{"compound": "NaHg2", "space_group": "P6/mmm", "method": "r2SCAN+D4+SOC", "theoretical band-gap energy [eV]": 0.0, "experiment": "band gap = 0 eV (hexagonal, a metal, no gap)"}
{"compound": "VMoNi4", "space_group": "C2/m", "system": "(100) surface, 6.3 Å film", "method": "PET-OMat-S (machine-learned potential)", "specific surface energy [J m-2]": 2.4}
{"compound": "Ag4SeTe", "space_group": "Pc, monoclinic", "system": "(0 1 0) surface, 4.3 Å thick film", "method": "DFT-r2SCAN", "specific surface energy [J m-2]": 0.3}
{"compound": "NRuTa", "space_group": "P4/nmm, tetragonal", "system": "neutral vacancy on the Ru sublattice (V_Ru), relative to the pure elements, supercell of 24 atoms", "method": "PET-OMAD-S (machine-learned potential)", "formation enthalpy [eV]": 1.2}